First-principles data

r²SCAN run on CaNb2O3(PO4)2 (C2/c, #15) finished: C46 = 13.3 GPa